DFT results

Task: estimate the PW91 result for InGa5P3SbAs2 in Pm.
Answer: energy of mixing from InGa5P3As3 and InGa5P3Sb3 in the Pm structure 7.047 meV/atom